Computed values

| crystal | space group | case | functional | remark | result |
|---|---|---|---|---|---|
| alpha-Al2O3 | R-3c | C on Al's site next to Ca on Al's site, charge -1, spin 1/2, about C1 symmetry, nucleus: Al with 6 O at 1.80 to 2.10 Å, 3.16 Å from the atom with the most spin | DD-PBE0 on HSE06 geometries | the isotropic part lacks core polarization | isotropic ²⁷Al hyperfine coupling a 13.8 MHz; axial ²⁷Al hyperfine coupling b (A∥ = a + 2b) 1.63 MHz |
| rutile SnO2 | P42/mnm | Cr on Sn's site, neutral, 2 unpaired electrons, 1e20 defects/cm³ | r2SCAN + T-matrix and Boltzmann transport | this method missed its lab check; leaves out scattering by the defect's spin or reorientation | mean phonon-defect scattering rate from the mass change alone (1.5 THz) 0.24 ns⁻¹; mean phonon-defect scattering rate from the mass change alone (2 THz) 0.80 ns⁻¹; mean phonon-defect scattering rate from the mass change alone (3 THz) 4.9 ns⁻¹; mean phonon-defect scattering rate from the mass change alone (4 THz) 23 ns⁻¹; mean phonon-defect scattering rate from the mass change alone (6 THz) 45 ns⁻¹; mean phonon-defect scattering rate from the mass change alone (8 THz) 38 ns⁻¹ |
| diamond (carbon) | - | carbon self-interstitial, charge -1, D2 but nearly D2d symmetry, local vibrational mode: the 2nd highest of 2 | r2SCAN | - | share of the mode's kinetic energy (on the defect's C) 0.58; share of the mode's kinetic energy (on a C 1.39 Å from the defect's C) 0.21; share of the mode's kinetic energy (on a C 1.40 Å from the defect's C) 0.19; angle of the motion from a ⟨110⟩ direction (for the defect's C) 2 degrees |
| zinc blende GeSi | - | sulfur at the germanium position, ordered model, charge q = 0, n_def = 1×10²⁰ cm⁻³ | PBEsol (partly with r2SCAN force constants) + T-matrix and Boltzmann transport | the same calculation in r2SCAN missed its lab check; rough, as its electronic state depends on the k-points; the real, disordered material conducts heat much less well; the force constants are rough | mean phonon-defect scattering rate (0.5 THz) 0.42 ns⁻¹; mean phonon-defect scattering rate (1 THz) 10 ns⁻¹; mean phonon-defect scattering rate (1.5 THz) 140 ns⁻¹; mean phonon-defect scattering rate (2 THz) 200 ns⁻¹; mean phonon-defect scattering rate (3 THz) 74 ns⁻¹; mean phonon-defect scattering rate (4 THz) 60 ns⁻¹ |
| platinum (Pt) | No. 225 | unsupported (111) film with a thickness of 0.68 nm, made, 3-atomic-layer slab, ordered F adsorption on the top side at a coverage of 7.5 × 10¹⁴ atoms/cm², conduction along [1-21] at 300 K | RPBE on rescaled PBEsol geometries | not checked against measurements | ballistic conductance per width 14.0 G₀/nm; ballistic conductance per cross-sectional area 1.57 ×10¹⁵ S/m²; ratio to the bulk's ballistic conductance per area 0.769; ratio to the bulk's conductivity (at the same constant relaxation time) 0.631; ratio to the clean film's ballistic conductance (along the same crystal direction) 0.915 |
| monoclinic zirconium dioxide | - | aluminum at the zirconium position neighboring nitrogen at the oxygen position, charge -1, spin 1/2, on the O site with 3 Zr at a mean 2.09 Å, about C1 symmetry, nucleus: O with 3 Zr at 2.04 to 2.17 Å, 2.98 Å from the atom with the most spin | PBEsol on HSE06 geometries | this charge is never the stable one | isotropic ¹⁷O hyperfine coupling a -3.92 MHz; axial ¹⁷O hyperfine coupling b (A∥ = a + 2b) -4.50 MHz; quadrupole coupling eQVzz/h of ¹⁷O -0.60 MHz; net spin on the atom (in its Voronoi cell) 0.029 electrons |
| H_i in a-In-Hf-Zn-O (In:Hf:Zn = 3:1:2) | - | one H–Zn bond (1.75 Å) and one H–In bond (1.84 Å), first O neighbour of H at 2.41 Å, defect in the -1 charge state | r2SCAN | a learned potential made the glass; this method's wavenumbers just missed their lab check | highest harmonic wavenumber of H 1665 cm-1; Bader charge of H -0.44 e |
| a-In-Ga-O (cation ratio In:Ga = 1:1) | - | Ga atom (bonded to 4 O; to 5 O without the defect; 3.31 Å from the defect) at an O vacancy with one H 2.1 Å away (charge -1; as H on metal; the missing O was bonded to 3 Ga; the metals nearest to the vacant site are Ga at 1.7 Å, In at 1.7 Å, Ga at 2.7 Å, Ga at 3.3 Å and Ga at 3.4 Å) | HSE06 on r2SCAN geometries | such values missed their lab check; a learned potential made the glass; metals trap two of the electrons, and in HSE06 such forms are almost never as stable as charge +1; includes a lasting rearrangement of the glass | quadrupole coupling C_Q of ⁷¹Ga 11.9 MHz |
| amorphous oxide with a metal composition of In:Ga:Zn = 2:1:3 | - | O atom (bonded to 2 In and 1 Zn; 2.99 Å from the defect) at an O vacancy holding one H (charge -1; as H on metal; the missing O was bonded to 3 In; nearest metals In at 2.1 Å, In at 2.6 Å, In at 2.6 Å, Ga at 2.6 Å and Ga at 3.1 Å) | r2SCAN | not checked against measurements; a learned potential made the glass; the structure isn't a minimum in HSE06; it may ionize in a larger cell; metals trap two of the electrons, and in HSE06 such forms are almost never as stable as charge +1; without the cell's charged background, about 0.2 eV higher per unit of positive charge; with the core hole its sign may differ | initial-state O 1s binding-energy shift (relative to its element's mean in the defect-free film) -0.75 eV; initial-state O 1s binding-energy shift (relative to the same atom without the defect) -0.24 eV |
| Ni2Al3 | No. 164 | zirconium at the aluminum position, lowest of the nonequivalent sites, elemental-reference or zero-vacancy-energy bounds for the rich limits, equilibrium with other compounds disregarded | RPBE on r2SCAN geometries | not checked against measurements | solution energy (Ni-rich, Zr from bulk Zr) 0.05 eV; solution energy (Al-rich, Zr from bulk Zr) 1.04 eV |
| zinc(II) oxide (ZnO) | - | silver at the zinc position neighboring lithium at the zinc position, charge 0, spin 1, about Cs symmetry, nucleus: Zn with 4 O at 1.96 to 1.98 Å, 3.28 Å from the atom with the most spin, mean of 2 alike | HSE06 | the isotropic part lacks core polarization | principal ⁶⁷Zn hyperfine value (smallest in size) -5.50 MHz; principal ⁶⁷Zn hyperfine value (middle in size) -5.98 MHz; principal ⁶⁷Zn hyperfine value (largest in size) -7.69 MHz |
| MgZnSe2 | No. 115 | cobalt at the magnesium position, alloy with an ordered atomic arrangement | r2SCAN+rVV10 with HSE06 band edges | this method missed its lab check on levels | zero phonon line (electron capture at charge +1) 2.67 eV; relaxation energy (electron capture at charge +1) 0.24 eV; mean phonon energy (electron capture at charge +1) 28 meV; lower bound on the Huang Rhys factor (electron capture at charge +1) 8.6; classical barrier to nonradiative capture (electron capture at charge +1) 6.02 eV; emission width at 300 K (electron capture at charge +1) 0.28 eV |
| GaAs(100)-(2×2), ending in As-S pairs | - | recoil ejection of Ga from the surface, outward kick perpendicular to the surface on the Ga atom (3 Ga-As plus 1 Ga-S surface bonds, 1.50 Å below the top atom), 1.28 nm² supercell at 0 K | PBEsol on r2SCAN geometries | not checked against measurements | frozen-atom removal energy (to take neutral Ga far away with every atom frozen) 6.59 eV |
| InAlP2 (P-4m2) with Mg on 3.12% of the Al sites (3.4×10²⁰ cm⁻³) | - | ordered alloy, periodic array of neutral dopants, at the undoped r2SCAN lattice, no spin-orbit coupling | r2SCAN | the same calculation in HSE06 missed its lab check | optical effective mass of the holes 0.610 m_e; unscreened plasma energy 0.877 eV |
| diamond cubic Si | Fd-3m | interstitial Mg, charge +1, spin 1/2, about Td symmetry, nucleus: Si with 4 Si at 2.34 to 2.35 Å, 4.84 Å from the atom with the most spin, mean of 4 alike | PBEsol on HSE06 geometries | probably depends on the cell's size; sensitive to the k-mesh | net spin on the atom (in its Voronoi cell) 0.023 electrons |
| bare monoclinic-phase HfO2 (001) substrate | - | C atom (bonded to 3 H and C; one of 3 alike) of intact adsorbed GaEt3, coverage 0.95 × 10¹⁴ cm⁻² | r2SCAN on r2SCAN+rVV10 geometries | the surface is metastable, as it has a lower form | Bader charge of C (ground state) -0.02 e; Bader charge of C (with the core hole, counting its charge) -1.10 e; adsorbate's gain of Bader electrons with the core hole (which overstates the charge transfer) 0.12; range of the initial-state C 1s shifts over the like atoms (highest less lowest) 0.24 eV |
| a-In-Zn-O (cation ratio In:Zn = 1:2) | - | 12 O atoms (those within 4 Å of the defect) at an O vacancy (charge 0; the missing O was bonded to 2 In and 2 Zn; nearest metals In at 1.8 Å, Zn at 1.8 Å, Zn at 2.5 Å, In at 2.7 Å and Zn at 3.1 Å) | r2SCAN | not checked against measurements; a learned potential made the glass | mean initial-state O 1s binding-energy shift (relative to the same atoms without the defect) 0.06 eV |
| Si-N bond breaking by HF(aq) plus H3O⁺(aq) in SiCN modeled as a SiF3-NHCH3 cluster | - | 1 M pre-complexed etchant, +3 explicit H2O, associative route, alternative to the lowest route found | ωB97M-V/C-PCM//B3LYP-D4 | this method missed its lab check; ωB97M-V's Si-N barriers are far below those from measured etch rates | Gibbs energy barrier at 25 °C (largest rise from the reactants or any minimum reached first) 77.9 kJ/mol |
| B1-phase GaN with Be occupying 8.33% and Ti occupying 8.33% of cation sites | - | σ = 0, single SQS configuration, Ga40Be4Ti4N48 | r2SCAN+rVV10 | - | effective coordination number of Ga 5.9; mean bond length of Ga 2.098 Å; effective coordination number of Ti 5.3; mean bond length of Ti 2.054 Å; effective coordination number of Be 3.0; mean bond length of Be 1.724 Å |
| adsorbate-free Nb(110) surface | - | ordered monolayer of the carboxylic acid C19H38O2 (R-COOH → RCOO* + ½ H2, R = octadecyl), areal density 5.21 nm⁻², 2-molecule supercell | BEEF-vdW on rev-vdW-DF2 geometries | this kind of calculation missed its lab check; such changes were mostly too negative; a carboxylate has bent over, and binds through its carbon too | change in work function on coating -0.98 eV |
| clean c-TaN(100) with a distorted structure | - | surface N atom (bonded to 2 Ta, and to P of the adsorbate; 0.9 Å above the adsorbate-free surface's top heavy atom) beside reacted PCl3 (split into P (on N and Ta) and 3 × Cl (on Ta)), coverage 0.65 × 10¹⁴ cm⁻² | r2SCAN ΔSCF on r2SCAN+rVV10 geometries | its lab check passed, but had no case like this; the thin slab distorts; the surface is metastable, as it has a lower form; the slab is probably too thin, so it may be 0.4 eV off; other products may be lower | core-level N 1s binding energy (from the Fermi level, calibrated to one measured line) 396.87 eV; core-level N 1s binding-energy shift (relative to the substrate's own line) -1.55 eV; initial-state part of the N 1s shift (relative to the substrate's own line) -1.72 eV; final-state (screening) part of the N 1s shift (relative to the substrate's own line) 0.17 eV |
| rhombohedral LAO | No. 167 | nitrogen at the oxygen position neighboring an oxygen vacancy, charge +1, atom: N with 2 Al at 1.86 to 1.95 Å and 4 La at 2.56 to 2.75 Å, part of the defect | r2SCAN | - | Bader charge of N (ground state) -2.04 e |
| amorphous In-Ga-Zn oxide (In:Ga:Zn = 1:4:1) | - | Ga atom (bonded to 5 O; 3.32 Å from the defect) at interstitial H (charge -1; as a hydroxyl; nearest metals Ga at 2.4 Å, Zn at 2.5 Å, Ga at 2.8 Å, In at 2.8 Å and Zn at 3.0 Å) | r2SCAN | not checked against measurements; a learned potential made the glass; metals trap two of the electrons, and in HSE06 such forms are almost never as stable as charge +1; without the cell's charged background, about 0.2 eV higher per unit of positive charge; with the core hole its sign may differ | initial-state Ga 1s binding-energy shift (relative to its element's mean in the defect-free film) -0.11 eV; initial-state Ga 1s binding-energy shift (relative to the same atom without the defect) 0.00 eV |
| gas-phase dissociative ionization e⁻ + InMe2(OAc) → InMe(OAc)⁺ + CH3 + 2 e⁻ | - | - | CCSD(T)//ωB97X-D3(BJ) | not checked against measurements | thermochemical threshold energy at 0 K 9.30 eV |
| a single Pd adatom at a close-packed step of Au(100) | - | - | transition-state theory on RPBE with r2SCAN+rVV10's prefactor | the same calculation in r2SCAN+rVV10 missed its lab check on barriers | rate per path of descending the step by a hop (25 °C) 0.0021 s⁻¹; rate per path of descending the step by a hop (100 °C) 2.4 s⁻¹; rate per path of descending the step by a hop (250 °C) 7100 s⁻¹; rate per path of descending the step by a hop (400 °C) 600000 s⁻¹ |
| C interstitial near the interface of SiO2 on both c-plane faces of 4H-SiC (model no. 3) | - | 4.8 Å from interface 1 on the amorphous SiO2 side, Si face (0001) of 4H-SiC, q = +2: 1 O + 1 Si bonds, q = -2: 1 O + 2 Si bonds | TASK | one site in one model; one charge is only metastable; includes a wider rearrangement of the stack; the defect moves or rebonds away from this site; its depth differs with its charge; the same calculation in HSE06 missed its lab check | transition level above valence band of 4H-SiC (+2/0) -0.30 eV; transition level above valence band of 4H-SiC (+1/0) -0.89 eV; transition level above valence band of 4H-SiC (0/-1) 3.80 eV |
| self-trapped holes (a peroxide at charge +2) in amorphous Ga-Zn oxide (Ga:Zn = 1:1) | - | Fermi level at the conduction band minimum, against the perfect film | HSE06 (relaxed in HSE06) | a learned potential made the glass; not checked against measurements, and a related check on crystals missed | standard deviation over sites at the top of the valence band of the formation energy (charge +2) 0.48 eV; standard deviation over sites at the top of the valence band of the formation energy (charge +1) 0.27 eV |
| Al3Sc | Pm-3m | free-standing 1.3 nm thick (110) film, 9 atomic layers, both faces Al-terminated, with 4.2 H atoms/nm² adsorbed in an ordered layer on the top face | r2SCAN | not checked against measurements | adsorption energy per H atom (against ½ H2, negative if bound, without zero-point energy) -0.22 eV |
| zinc telluride (ZnTe) | No. 216 | interstitial hydrogen at the 30° Shockley partial with an zinc core, Burgers vector 1/6⟨112⟩, line along ⟨110⟩, glide plane (111), core structure: glide set, unreconstructed, one defect per 17.3 Å of line | r2SCAN | not checked against measurements | transition level above the bulk valence band (+1/-1, in the bulk) 0.82 eV |
| bare Cu(100) slab | - | N atom (in C2H6N; bonded to 2 C, and to 2 Cu of the surface) of the adsorbed product of the step Ti(NMe2)4 → Ti(NMe2)3* + NMe2*, coverage 0.99 × 10¹⁴ cm⁻² | r2SCAN+rVV10 | the product may have lower forms | bond length N-C 1.46 Å; bond length N-Cu (to the surface) 2.00 Å; height above the adsorbate-free surface's top heavy atom 1.7 Å |
| tetragonal STO | - | mercury at the titanium position, net magnetization 0 μB (q = 0), 1 μB (q = -1), metastable geometry for q = 0 | HSE06 | one charge is never the lowest (negative U); depends on the cell's size; may include a distortion of the host itself | transition level above valence band (0/-1) 1.00 eV; transition level below conduction band (0/-1) 2.35 eV |
| amorphous Ga-Zn oxide (Ga:Zn = 1:2) | - | O atom (bonded to 1 Ga and 2 Zn; 2.96 Å from the defect) at an O vacancy holding one H (charge -1; as H on metal; the missing O was bonded to 1 Ga and 3 Zn; nearest metals Zn at 1.8 Å, Zn at 1.9 Å, Zn at 1.9 Å, Ga at 2.3 Å and Zn at 3.2 Å) | r2SCAN | not checked against measurements; a learned potential made the glass; metals trap two of the electrons, and in HSE06 such forms are almost never as stable as charge +1; without the cell's charged background, about 0.2 eV higher per unit of positive charge; with the core hole its sign may differ | initial-state O 1s binding-energy shift (relative to its element's mean in the defect-free film) -0.54 eV; initial-state O 1s binding-energy shift (relative to the same atom without the defect) -0.14 eV |